Calculated properties

Task: estimate the GFN1-xTB (tight binding) result for the neutral $\mathrm{Cu_{i}}$ defect in diamond cubic Si (54 atoms per supercell).
Answer: calculated largest gap near E$_{F}$ 0.390 eV and calculated HOMO-LUMO gap 0.000 eV
In experiments on undoped Si (Fd-3m), the band gap is 1.17 eV (indirect).